First-principles data

Er–Si (110) interface; r²SCAN with HSE06 band edges (remark: 4f levels left out); Schottky barrier height for electrons 0.433 eV; Schottky barrier height for holes 0.686 eV [experimental value: Er on Si: Schottky barrier for electrons 0.33 eV (lightly doped n-type, diode saturation current), Schottky barrier for holes 0.68 eV (p-type Si, not corrected for image force, I-V)]
film of Fd-3m NdPt₂ (110) on Ia-3 Ho₂O₃ (110); r²SCAN+rVV10 with HSE06 band edges (remark: this method failed a lab check: a barrier's change between two metals on one substrate; 4f levels left out); Schottky barrier height for electrons 1.47 eV; Schottky barrier height for holes 4.06 eV
monolayer ZrS₂ contacted by As (01-12); r²SCAN+rVV10 with HSE06 band edges (remark: this method failed a lab check: a barrier's change between two contacts, against spectra); Schottky barrier height for electrons 0.262 eV; Schottky barrier height for holes 1.72 eV
film of P4/mmm FeNi (001) on Pnma SrSnO₃ (010); r²SCAN+rVV10 with HSE06 band edges (remark: this method failed a lab check: a barrier's change between two metals on one substrate); Schottky barrier height for electrons 0.356 eV; Schottky barrier height for holes 3.22 eV
film of P4/nmm ZrSiS (001) on P-3m1 MgI₂ (0001); r²SCAN+rVV10 with HSE06 band edges (remark: this method failed a lab check: a barrier's change between two metals on one substrate); Schottky barrier height for electrons 2.09 eV; Schottky barrier height for holes 2.05 eV
CoSi–InGaP₂ (001) interface; r²SCAN with HSE06 band edges (remark: this method failed a lab check: a barrier's change between two contacts on one III–V crystal; this method failed a lab check: a barrier's change between two nitrides or other such compounds on Si or Ge); Schottky barrier height for electrons 0.822 eV; Schottky barrier height for holes 0.911 eV
film of Fm-3m LaMg₃ (110) on P6₃mc AlN (11-20); r²SCAN+rVV10 with HSE06 band edges (remark: this method failed a lab check: a barrier's change between two metals on one substrate); Schottky barrier height for electrons 2.63 eV; Schottky barrier height for holes 3.01 eV
Fm-3m Ir(111) on R-3c IrF3(01-12); r²SCAN+rVV10 with HSE06 band edges (remark: this method failed a lab check: a barrier's change between two metals on one substrate); Schottky barrier height for electrons 2.26 eV; Schottky barrier height for holes 0.972 eV